First-principles data

| Compound | System | Functional | Result |
|---|---|---|---|
| gas-phase reaction BMe2(hfac) → BMe2 + hfac | hfac: hexafluoroacetylacetonato | PBE0-D3(BJ) | B-O distance to the leaving ligand in the reactant 1.575 Å; total Wiberg-Mayer bond order to the leaving ligand 1.33; Bader charge on the leaving ligand in the reactant -0.81 e; electronic dissociation energy to unrelaxed fragments 609 kJ/mol |
| gas-phase reaction BMe2(OEt) → BMe2 + OEt | - | PBE0-D3(BJ) | B-O distance to the leaving ligand in the reactant 1.361 Å; total Wiberg-Mayer bond order to the leaving ligand 1.20; relaxed force constant of the bond that breaks 618 N/m; Bader charge on the leaving ligand in the reactant -0.79 e; electronic dissociation energy to unrelaxed fragments 582 kJ/mol |